Computed values

When Ca4S3Se (P4/mmm) (at 1.5 GPa) is calculated with DFT (r2SCAN), the lattice constant a is 4.040 Å, the lattice constant c is 11.42 Å, the density is 2.989 g/cm³, the mean distance to the nearest neighbour is 2.824 Å, the shortest distance from Se to its first shell of neighbours is 2.857 Å and the longest distance from Se to its first shell of neighbours is 2.913 Å.